First-principles data

## MnO$_{2}$ (space group P6$_{3}$mc)
r2SCAN+U+rVV10 results
effective density of valence states at 300 K: 1.2e+21 per cm³
distance to the next valence band of its spin: 0.00 eV
distance to the valence top of the other spin: 0.18 eV

## KTl2Sn2Br7 (space group Imm2)
r2SCAN+rVV10 results
field gradient Vzz (Sn): -8.26 ×10²¹ V/m²
field gradient's asymmetry (Sn): 0.63

## Rb6Br5 (space group C2/m)
r2SCAN+rVV10 results
electrons per atom (filled shells, Rb 4p): 6.0
band centre from the Fermi level (filled shells, Rb 4p): -13.09 eV
electrons per atom (filled shells, Br 4p): 5.8
band centre from the Fermi level (filled shells, Br 4p): -4.70 eV

## InPtCa$_{4}$ (space group C2/c)
r2SCAN results
nearest neighbours (Ca–Pt): 2.96 Å
nearest neighbours (Ca–In): 3.30 Å